Simulation summary

Within r2SCAN ΔSCF on r2SCAN+rVV10 geometries, a surface Ni atom (bonded to 4 Si, and to C and Zn of the adsorbate; 0.2 Å above the adsorbate-free surface's top heavy atom) beside reacted ZnMe2 (split into CH3Zn (on Ni and Si) and CH3 (on Si)) on bare Pnma-NiSi(010) (shortest cell edge along b) (surface concentration Γ = 0.89 nm⁻²) (remark: its lab check passed, but had no case like this; the thin slab distorts; the surface is metastable, as it has a lower form; other products may be lower) is found to have a core-level Ni 2p3/2 binding-energy shift (relative to the substrate's own line) of -0.79 eV, an initial-state part of the Ni 2p3/2 shift (relative to the substrate's own line) of -0.77 eV and a final-state (screening) part of the Ni 2p3/2 shift (relative to the substrate's own line) of -0.02 eV.

Within ωB97M(2)//PBE0-D3(BJ), the gas-phase reaction Pt(vtms)(CO)3 → Pt(CO)3 + SiMe3(vinyl) (vtms: vinyltrimethylsilane) (remark: not checked against measurements) is found to have a bond dissociation enthalpy at 298 K of 52.6 kJ/mol.

Within r2SCAN-D4//ωB97X-D3(BJ), the dissociation of an isolated MnO(OH) molecule into Mn(OH) and O⁻ upon capture of a free electron (remark: not checked against measurements) is found to have a thermochemical threshold energy at 0 K of 2.96 eV.

Within transition-state theory on HSE06-D3(BJ)//r2SCAN+rVV10, H2O adsorbed on a full inhibitor layer of aniline (bound by aniline + OH* → C6H6N* + H2O; 3.6 per nm²) on OH-covered wurtzite CoO(0001) (5.7 bridging OH/nm²) as a model for the native oxide on Co (simulation cell cross-section 1.40 nm²) (remark: r2SCAN+rVV10 missed its lab check on layers' densities and losses; includes a rearrangement of the surface) is found to have a Arrhenius activation energy of molecular desorption (250 °C) of 0.82 eV, a log10 of the rate constant of molecular desorption in s⁻¹ (150 °C) of 7.3, a log10 of the rate constant of molecular desorption in s⁻¹ (250 °C) of 9.1, a log10 of the rate constant of molecular desorption in s⁻¹ (350 °C) of 10.4 and a log10 of the rate constant of molecular desorption in s⁻¹ (450 °C) of 11.3.

Within DFT-r2SCAN, the (111) boundary between rutile TiO2 grains tilted symmetrically about [1-10] (remark: not checked against measurements; may depend on the cell's size) is found to have a work of separation of 1.97 J/m².

adsorbed W(CO)6 on alpha-cristobalite SiO2(101), 4.9 single SiOH/nm² (coverage 0.61 × 10¹⁴ cm⁻², molecular state) was studied in HSE06-D3//r2SCAN+rVV10 (remark: the same calculation in r2SCAN+rVV10 missed its lab check), where its adsorption energy (negative if bound) equals -0.63 eV.

electron-induced dipolar dissociation (DD) of an isolated SeBr molecule into Se⁺ and Br⁻ was studied in PBE0-D3(BJ)//ωB97X-D3(BJ) (remark: not checked against measurements), where its thermochemical threshold energy at 0 K equals 8.91 eV.

the addition reaction RuOF4 + BH3 → RuH(BH2O)F4 in the gas phase was studied in PW6B95-D3(BJ) on a saddle from the learned potential OrbMol-v2 (remark: not checked against measurements; DFT didn't confirm this saddle), where its transition-state electronic energy relative to the separated reactants (singlet path, step 1 of 2) equals 1.6 kJ/mol and its transition-state electronic energy relative to the separated reactants (singlet path, step 2 of 2) equals -25.9 kJ/mol.

Within PBEsol on HSE06 geometries, the model's 16 Ga atoms bonded to two As and two P in the GaAs in a stack of coherent epitaxial film of In0.5Ga0.5P on the (001) surface of GaAs (remark: atoms' shifts narrowly missed their lab check; one small model of the interface; the alloy is an ordered stand-in) is found to have a mean initial-state Ga 2p binding-energy shift (relative to the mean line inside the GaAs) of 0.03 eV, a lowest initial-state Ga 2p binding-energy shift (relative to the mean line inside the GaAs) of 0.01 eV and a highest initial-state Ga 2p binding-energy shift (relative to the mean line inside the GaAs) of 0.06 eV.

Within r2SCAN + spin-orbit coupling + Boltzmann transport with a constant mean free path, MgAu2Ga (space group P63/mmc) (r2SCAN structure) (remark: not checked against measurements) is found to have a transverse orbital magnetoresistance Δρ/ρ (averaged over three axes, with field times mean free path at 100 T nm) of 1.6 %, a transverse orbital magnetoresistance Δρ/ρ (averaged over three axes, with field times mean free path at 1000 T nm) of 46 %, a longitudinal orbital magnetoresistance Δρ/ρ (averaged over three axes, with field times mean free path at 100 T nm) of 0.48 % and a longitudinal orbital magnetoresistance Δρ/ρ (averaged over three axes, with field times mean free path at 1000 T nm) of 10 %.

Within r2SCAN+rVV10, TaF5(ads) on clean Co(0001) (coverage 1.19 × 10¹⁴ cm⁻², molecular state) is found to have a shortest bond from adsorbate Ta to surface Co of 2.66 Å, a shortest bond from adsorbate F to surface Co of 2.07 Å and a largest change in Ta-F bond length on adsorption of 0.112 Å.

The band of the bend of OH bonded to three In (the higher in wavenumber of 2 such; one mode per cell) at the reacting site before the step O-H* + MoO2Cl2 → O-MoO2Cl* + HCl on hydroxylated bixbyite In2O3(111), with 3.4 bridging OH per nm² (1.8 nm² cell) was studied in DFT-PBEsol (remark: such values missed their lab check in r2SCAN+rVV10), where its harmonic wavenumber equals 635 cm-1.

Within r2SCAN+rVV10, the reaction Si-O + HBr → Si-Br + H-O of one molecule with one Si-O bond in organosilicate glass (SiCOH) with 25% of its bridges as Si-CH2-Si (Si32C16O48H32 model) (product of the attack on Si with 3 O and 1 C neighbours, at one 1.63 Å bond chosen for a low-lying transition state, the departing O joined to 2 Si at 130° to the bond) (remark: the glass is a bond-switching model; the attacked bond doesn't fully break) is found to have a distance from the attacked Si to the leaving O of 1.98 Å, a distance from the attacked Si to the molecule's Br of 2.38 Å, a distance from the molecule's Br to the transferred H of 2.82 Å and a distance from the leaving O to the transferred H of 1.00 Å.

Within r2SCAN+rVV10, the band of the Ge-Si stretch of SiH3 bonded to Ge (one mode per cell) at the reacting site after the step SiH4(g) → SiH3* + H* (at the two atoms of one dimer (bare Ge and bare Ge)) on otherwise H-covered Si(001)-2×1 (2.4 nm² cell) (remark: not checked against measurements; this method's intensities are noisy on Si and Ge, and weak ones by twofold or more; the product may have lower forms) is found to have an infrared intensity (per cell, field normal to the surface) of 0.0 km/mol.

the WHOCl3 + H → WOCl3 + H2 reaction with all species adsorbed on W(110) was studied in optB88-vdW//rev-vdW-DF2 (remark: this method puts whole depositions too far uphill), where its reaction energy (each species adsorbed separately) equals 0.26 eV.

Within scalar-relativistic Hartree-Fock, the fluorine–barium neutral-atom pair in isolation (lowest-energy electronic solution found, vs. two non-interacting atoms) (remark: not checked against measurements) is found to have an interaction energy (1.1 Å apart) of 45.49 eV, an interaction energy (1.2 Å apart) of 26.86 eV, an interaction energy (1.3 Å apart) of 15.53 eV, an interaction energy (1.4 Å apart) of 8.431 eV, an interaction energy (1.5 Å apart) of 3.815 eV and an interaction energy (1.6 Å apart) of 0.726 eV.

Diffusion of interstitial F in alpha-Al2O3 (space group R-3c) (path: the lowest for long-range travel, charge -1) was studied in DFT-HSE06 (remark: not checked against measurements), where its migration barrier equals 2.36 eV, its migration volume (positive if pressure raises the barrier) equals 3.1 Å³, its slope of the migration barrier with tensile biaxial strain in the (001) plane equals -42 meV/%, its slope of the migration barrier with tensile strain under uniaxial stress along [100] (minimum over orientations) equals -15 meV/% and its slope of the migration barrier with tensile strain under uniaxial stress along [100] (maximum over orientations) equals -14 meV/%.

Within optB88-vdW//rev-vdW-DF2, the Si-transfer step from adsorbed SiSiSi to the Ru(10-15) surface, SiSiSi* → Si2* + Si* (remark: the same calculation in rev-vdW-DF2 missed its lab check; an adsorbate's atoms are at most weakly bonded to each other; the barrier may be too low, as DFT didn't follow the whole path) is found to have an activation barrier from the adsorbed reactant of 0.90 eV.

A Ga atom (neighbours O at 1.83, 1.83, 1.91, 2.06 and 2.12 Å; nearest metal Ga at 3.11 Å; 5.07 Å from the defect) at an O vacancy holding one H (charge 0; as H on metal; the missing O was bonded to 3 Ga; nearest metals Ga at 1.6 Å, Ga at 2.0 Å, Ga at 2.1 Å, Ga at 3.3 Å and Ga at 3.4 Å) in Ga2O3 in the amorphous state was studied in HSE06 on r2SCAN geometries (remark: a learned potential made the glass; this form is never the stable one in HSE06), where its net s spin on the atom (in its PAW sphere) equals 0.004 electrons, its net p spin on the atom (in its PAW sphere) equals 0.003 electrons and its net d spin on the atom (in its PAW sphere) equals 0.001 electrons.

Within PBE0-D3(BJ)//ωB97X-D3(BJ), the product complex of the gas-phase reaction SiCl3(CH2CH2CH3) + Si(O)(OSiH3)3 → SiCl3(CH2CH2CH2) + Si(OH)(OSiH3)3 (doublet; second reactant: a molecular model of a non-bridging oxygen, which is an Si-O radical; surface modeled: silica) (remark: not checked against measurements) is found to have an enthalpy at 298 K relative to the separated reactants of -116.0 kJ/mol.

A Ga atom (with a share of the trapped electrons; neighbours O at 1.88, 1.92 and 1.94 Å; nearest metal In at 2.62 Å; 2.08 Å from the defect) at an O vacancy holding one H (charge -1; as H on metal; the missing O was bonded to 2 In, 1 Ga and 1 Zn; nearest metals Ga at 2.1 Å, In at 2.1 Å, Zn at 2.4 Å, In at 2.5 Å and In at 3.6 Å) in non-crystalline In–Ga–Zn oxide with [In]:[Ga]:[Zn] = 3:2:1 was studied in LAK ΔSCF on r2SCAN geometries (remark: not checked against measurements; a learned potential made the glass; metals trap two of the electrons, and in HSE06 such forms are almost never as stable as charge +1; includes a lasting rearrangement of the glass; without the cell's charged background, about 0.2 eV higher per unit of positive charge), where its core-level Ga 2p binding-energy shift (relative to its element's mean in the defect-free film) equals 0.02 eV.

Within HSE06 on r2SCAN+rVV10 geometries, polar orthorhombic (Pca21) HfO2 with Mg on 3.12% of the cation sites and compensating vacancies on 1.56% of the O sites (clamped to the polar phase's (111) plane at +3% biaxial strain, in its own lowest orientation, one quasi-random Hf31MgO63 cell) (remark: not checked against measurements) is found to have an energy relative to the polar Pca21 film of 0.0 meV per formula unit.

Within r2SCAN+rVV10, a perovskite-type SrTiO3/BaTiO3 superlattice with (110) interfaces (3/1 cation-layer stacking, stress-free, Pm symmetry) (remark: not checked against measurements) is found to have a largest displacement of O from its ideal site of 0.06 Å.

Mo(CO)(ads) → Mo(ads) + CO(ads) on Mo(110) was studied in optB88-vdW//rev-vdW-DF2 (remark: this method puts whole depositions too far uphill), where its reaction energy (each species adsorbed separately) equals 0.16 eV.

Within r2SCAN with HSE06 band edges, Cu on the C site in beta-SiC (remark: less sure for a partly filled d or f shell; a lower state may be missing; this method missed its lab check) is found to have a transition level above valence band (+2/+1) of 1.45 eV, a transition level below conduction band (+2/+1) of 0.78 eV, a transition level above valence band (+1/0) of 1.82 eV and a transition level below conduction band (+1/0) of 0.40 eV.

a short-circuited Ti(0001)/Hf0.5Zr0.5O2(111)/Ti(0001) capacitor with a polar Pca2_1 film (single-domain ordered-alloy slab with 6 cation planes, hexagonal close-packed titanium strained to match it, abrupt contacts, P = 0 for cubic fluorite) was studied in RPBE on r2SCAN+rVV10 geometries (remark: not checked against measurements; the electrode is strained by up to 7.9%; an electrode reconstructed), where its out-of-plane electric field in the film (negative if it opposes the polarization) equals 0.7 MV/cm.

Within PW6B95-D3(BJ)//ωB97X-D3(BJ), the reactant complex of the gas-phase protolysis NiCl2 + HCOOH → Ni(HCOO)Cl + HCl (triplet) (remark: not checked against measurements) is found to have an enthalpy at 298 K relative to the separated reactants of -94.6 kJ/mol.

A Ga atom (bonded to 4 O; 3.35 Å from the defect) at interstitial H (charge -1; as H on metal; nearest metals Zn at 1.7 Å, In at 1.9 Å, Zn at 3.0 Å, Ga at 3.3 Å and Ga at 3.5 Å) in low-density a-InGaZnO4 model with ρ = 5.53 g·cm⁻³ was studied in LAK on r2SCAN geometries (remark: such values missed their lab check; a learned potential made the glass; usually not the lowest form at this charge), where its quadrupole coupling C_Q of ⁷¹Ga equals -22.0 MHz.

An Al vacancy in Ni5Al3 (space group Cmmm) (with lattice parameters ordered a < b) was studied in DFT-r2SCAN (remark: not checked against measurements), where its migration volume (along b) equals 2.8 Å³, its Vineyard attempt frequency (along b) equals 25 THz and its magnitude of the saddle's imaginary frequency (along b) equals 3.4 THz.

an O vacancy with added H and F near the interface of amorphous HfO2 on amorphous InGaZn4O7 (0.6 Å into the amorphous InGaZn4O7 from interface 1) was studied in HISS (remark: one site in one model; one charge is only metastable; the glass itself may hold the carrier; the same calculation in HSE06 missed its lab check), where its transition level above valence band of amorphous InGaZn4O7 (+2/0) equals 3.75 eV.

ZrB2 (space group P6/mmm) (AlB2-type crystal, [-1-123] shear loading on (11-22), cell otherwise free to relax) was studied in DFT-r2SCAN, where its distance between the Zr-B neighbours that the load stretches most (at 17.5% shear strain) equals 2.669 Å, its distance between the Zr-B neighbours that the load stretches most (at 21% shear strain) equals 2.710 Å, its distance between the Zr-B neighbours that the load stretches most (at 24.5% shear strain) equals 2.753 Å, its distance between the Zr-B neighbours that the load stretches most (at 28% shear strain) equals 2.802 Å, its distance between the Zr-B neighbours that the load stretches most (at 31.5% shear strain) equals 2.852 Å and its distance between the Zr-B neighbours that the load stretches most (at 35% shear strain) equals 2.907 Å.

a slab model of the tetragonal HfO2 (101) surface (P42/nmc, free-standing, 5 cation layers) (orientation given for a 3.6 × 3.6 × 5.2 Å bulk cell, top and bottom each with 2 × (O exchanged for 2 F) per 45 Å²) was studied in r2SCAN on r2SCAN+rVV10 geometries (remark: not checked against measurements; it may have no barrier to the lower form; only metastable), where its surface energy (mean of both faces, relative to the crystal and free HF and H2O at 0 K) equals -0.32 J/m², its energy relative to the bulk monoclinic (P21/c) phase and free HF and H2O at 0 K equals 59.6 meV per cation, its energy change from the bare film (per O replaced by 2 F, taking up HF and giving off H2O, negative if favorable) equals -2.275 eV and its magnitude of the difference between its faces' vacuum levels equals 0.02 eV.